{"compound": "Ti substituting for Cu at the (211) twin boundary in θ-CuAl2", "system": "substituting for Cu 0.7 Å from the boundary plane, one solute atom per 0.74 nm²", "method": "r²SCAN", "remark": "not checked against measurements; a lower, rearranged form isn't counted", "segregation energy from a substitutional site in bulk CuAl2 (negative if bound) [eV]": -0.73}